- AcPtSn2 (Cmcm): r2SCAN electrons per atom (filled shells, Ac 6d) 2.2, band centre from the Fermi level (filled shells, Ac 6d) -2.77 eV, electrons per atom (filled shells, Ac 5f) 0.4, band centre from the Fermi level (filled shells, Ac 5f) -3.28 eV, electrons per atom (filled shells, Pt 5d) 9.0, band centre from the Fermi level (filled shells, Pt 5d) -3.73 eV
- BaCoTe2O8 (C2/m): r2SCAN+U electrons per atom (filled shells, Te 5p) 1.4, band centre from the valence band top (filled shells, Te 5p) -5.16 eV, electrons per atom (filled shells, O 2p) 5.0, band centre from the valence band top (filled shells, O 2p) -2.91 eV
- C7H3NO5W (P2_1/c): r2SCAN+rVV10 electrons per atom (filled shells, W 5d) 5.1, band centre from the valence band top (filled shells, W 5d) -2.31 eV, electrons per atom (filled shells, C 2p) 2.3, band centre from the valence band top (filled shells, C 2p) -5.87 eV, electrons per atom (filled shells, O 2p) 4.4, band centre from the valence band top (filled shells, O 2p) -6.32 eV
- Sr3EuN2Cl2 (Cm): r2SCAN electrons per atom (filled shells, Eu 5d) 1.2, band centre from the valence band top (filled shells, Eu 5d) -3.08 eV, electrons per atom (filled shells, Eu 4f) 6.9, band centre from the valence band top (filled shells, Eu 4f) -0.12 eV, electrons per atom (filled shells, N 2p) 4.6, band centre from the valence band top (filled shells, N 2p) -2.42 eV
- LiMgPaS4 (Imma): r2SCAN electrons per atom (filled shells, Pa 6d) 2.7, electrons per atom (filled shells, Pa 5f) 1.7, band centre from the valence band top (filled shells, Pa 5f) -0.95 eV, electrons per atom (filled shells, S 3p) 4.7, band centre from the valence band top (filled shells, S 3p) -1.50 eV
- Sc3Au2Ga (P4/mmm): r2SCAN electrons per atom (filled shells, Ga 4p) 2.6, band centre from the Fermi level (filled shells, Ga 4p) -2.56 eV
- CoNi (P-3m1): r2SCAN electrons per atom (filled shells, Co 3d) 7.8, band centre from the Fermi level (filled shells, Co 3d) -2.86 eV, electrons per atom (filled shells, Ni 3d) 8.8, band centre from the Fermi level (filled shells, Ni 3d) -2.43 eV
- Fe2NbIn (P4/mmm): r2SCAN electrons per atom (filled shells, In 5p) 2.6, band centre from the Fermi level (filled shells, In 5p) -3.32 eV
- Ca2RuH6 (Fm-3m): r2SCAN electrons per atom (filled shells, Ru 4d) 7.8, band centre from the valence band top (filled shells, Ru 4d) -0.92 eV, electrons per atom (filled shells, H 1s) 1.3, band centre from the valence band top (filled shells, H 1s) -2.80 eV
- Y3Rh4Sn4 (Immm): r2SCAN electrons per atom (filled shells, Y 4d) 2.0, band centre from the Fermi level (filled shells, Y 4d) -2.35 eV, electrons per atom (filled shells, Rh 4d) 8.5, band centre from the Fermi level (filled shells, Rh 4d) -2.25 eV, electrons per atom (filled shells, Sn 5s) 1.3, band centre from the Fermi level (filled shells, Sn 5s) -8.04 eV
- BiSb3Te6 (P2_1/m): r2SCAN+rVV10 electrons per atom (filled shells, Te 5s) 1.9, band centre from the valence band top (filled shells, Te 5s) -11.14 eV, electrons per atom (filled shells, Te 5p) 4.3, band centre from the valence band top (filled shells, Te 5p) -2.64 eV
- La2CuGe3 (Fmmm): r2SCAN electrons per atom (filled shells, La 5d) 2.2, band centre from the Fermi level (filled shells, La 5d) -2.25 eV, electrons per atom (filled shells, La 4f) 0.1, band centre from the Fermi level (filled shells, La 4f) -1.98 eV, electrons per atom (filled shells, Cu 3d) 9.7, band centre from the Fermi level (filled shells, Cu 3d) -3.62 eV
- Ba2CrN3 (Cmce): r2SCAN electrons per atom (filled shells, Ba 5p) 5.9, band centre from the Fermi level (filled shells, Ba 5p) -13.77 eV, electrons per atom (filled shells, Cr 3d) 4.3, band centre from the Fermi level (filled shells, Cr 3d) -4.37 eV, electrons per atom (filled shells, N 2p) 4.3, band centre from the Fermi level (filled shells, N 2p) -3.76 eV
- Ba2Ag3Au4In (P-4m2): r2SCAN electrons per atom (filled shells, In 5s) 1.6, band centre from the Fermi level (filled shells, In 5s) -5.29 eV, electrons per atom (filled shells, In 5p) 2.5, band centre from the Fermi level (filled shells, In 5p) -2.73 eV
- Sr2SnTe3 (Immm): r2SCAN+rVV10 electrons per atom (filled shells, Sn 5s) 1.9, band centre from the valence band top (filled shells, Sn 5s) -5.57 eV, electrons per atom (filled shells, Sn 5p) 1.8, electrons per atom (filled shells, Te 5s) 1.8, band centre from the valence band top (filled shells, Te 5s) -10.33 eV, electrons per atom (filled shells, Te 5p) 5.1
- Ac2PaSnN5 (Cmc2_1): r2SCAN electrons per atom (filled shells, Ac 6d) 1.3, band centre from the valence band top (filled shells, Ac 6d) -2.06 eV, electrons per atom (filled shells, Ac 5f) 0.4, band centre from the valence band top (filled shells, Ac 5f) -2.01 eV, electrons per atom (filled shells, Pa 6d) 2.0, band centre from the valence band top (filled shells, Pa 6d) -2.52 eV
- LaSi2P6 (Cmc2_1): r2SCAN electrons per atom (filled shells, La 5d) 1.9, band centre from the valence band top (filled shells, La 5d) -2.79 eV, electrons per atom (filled shells, La 4f) 0.2, band centre from the valence band top (filled shells, La 4f) -1.61 eV, electrons per atom (filled shells, Si 3p) 2.4, electrons per atom (filled shells, P 3p) 3.6
- InAlTe3 (P2_1/c): r2SCAN+rVV10 electrons per atom (filled shells, In 5s) 1.1, band centre from the valence band top (filled shells, In 5s) -5.65 eV, electrons per atom (filled shells, In 5p) 1.7, electrons per atom (filled shells, Al 3p) 1.8, electrons per atom (filled shells, Te 5s) 1.7, band centre from the valence band top (filled shells, Te 5s) -10.67 eV
- Y3Al3Cr2O12 (Ia-3d): r2SCAN+U electrons per atom (filled shells, Y 4d) 1.1, band centre from the valence band top (filled shells, Y 4d) -3.77 eV, electrons per atom (filled shells, Al 3p) 0.7, band centre from the valence band top (filled shells, Al 3p) -4.31 eV, electrons per atom (filled shells, Cr 3d) 4.1, band centre from the valence band top (filled shells, Cr 3d) -2.06 eV
- KCN5O3 (P2/c): r2SCAN electrons per atom (filled shells, O 2p) 4.4, band centre from the valence band top (filled shells, O 2p) -3.82 eV
- CrBON (Pmc21): r2SCAN electrons per atom (filled shells, N 2p) 4.2, band centre from the valence band top (filled shells, N 2p) -5.21 eV
- YScAu2Sn2 (Pm): r2SCAN electrons per atom (filled shells, Y 4d) 2.2, band centre from the valence band top (filled shells, Y 4d) -2.88 eV, electrons per atom (filled shells, Sc 3d) 1.8, band centre from the valence band top (filled shells, Sc 3d) -2.33 eV, electrons per atom (filled shells, Au 5d) 9.5, band centre from the valence band top (filled shells, Au 5d) -5.63 eV
- HP-KB3O5 (C2/c): r2SCAN electrons per atom (filled shells, K 3p) 6.0, band centre from the valence band top (filled shells, K 3p) -11.43 eV, electrons per atom (filled shells, B 2p) 1.1, band centre from the valence band top (filled shells, B 2p) -5.30 eV, electrons per atom (filled shells, O 2p) 4.9, band centre from the valence band top (filled shells, O 2p) -3.18 eV
- C14H18Br4GeN2 (Cmce): r2SCAN+rVV10 electrons per atom (filled shells, N 2p) 3.3, band centre from the valence band top (filled shells, N 2p) -5.20 eV, electrons per atom (filled shells, H 1s) 0.7, band centre from the valence band top (filled shells, H 1s) -5.21 eV, electrons per atom (filled shells, Ge 4s) 1.2, band centre from the valence band top (filled shells, Ge 4s) -9.15 eV
- antiperovskite Sc3AlC (Pm-3m): r2SCAN electrons per atom (filled shells, Sc 3d) 1.7, band centre from the Fermi level (filled shells, Sc 3d) -1.75 eV, electrons per atom (filled shells, Al 3p) 2.9, band centre from the Fermi level (filled shells, Al 3p) -1.30 eV, electrons per atom (filled shells, C 2p) 3.5, band centre from the Fermi level (filled shells, C 2p) -2.34 eV
- Cr(NH3)4ICl2 (C2/m): r2SCAN+U+rVV10 electrons per atom (filled shells, I 5p) 5.7, band centre from the valence band top (filled shells, I 5p) -0.26 eV, electrons per atom (filled shells, Cl 3p) 5.6, band centre from the valence band top (filled shells, Cl 3p) -1.77 eV
- C8H20Br2N2 (P2_1/c): r2SCAN+rVV10 electrons per atom (filled shells, Br 4p) 5.7, band centre from the valence band top (filled shells, Br 4p) -0.35 eV
- chalcopyrite Ga0.5Al0.5As: r2SCAN electrons per atom (filled shells, As 4p) 3.8, band centre from the valence band top (filled shells, As 4p) -2.75 eV
- La3Co4Zn2 (C2/m): r2SCAN electrons per atom (filled shells, La 5d) 2.5, band centre from the Fermi level (filled shells, La 5d) -2.00 eV, electrons per atom (filled shells, La 4f) 0.2, band centre from the Fermi level (filled shells, La 4f) -1.49 eV, electrons per atom (filled shells, Co 3d) 7.8, band centre from the Fermi level (filled shells, Co 3d) -2.17 eV
- TiV3Ga2 (C2/m): r2SCAN electrons per atom (filled shells, Ga 4p) 2.6, band centre from the Fermi level (filled shells, Ga 4p) -2.98 eV
- Ba2CuAu3Bi4 (P-4m2): r2SCAN+rVV10 electrons per atom (filled shells, Bi 6s) 1.9, band centre from the Fermi level (filled shells, Bi 6s) -11.15 eV, electrons per atom (filled shells, Bi 6p) 3.9, band centre from the Fermi level (filled shells, Bi 6p) -3.03 eV
- Heusler GdCu2In: r2SCAN electrons per atom (filled shells, Gd 5d) 2.6, band centre from the Fermi level (filled shells, Gd 5d) -2.29 eV, electrons per atom (filled shells, Gd 4f) 7.0, band centre from the Fermi level (filled shells, Gd 4f) -5.00 eV, electrons per atom (filled shells, Cu 3d) 9.7, band centre from the Fermi level (filled shells, Cu 3d) -2.94 eV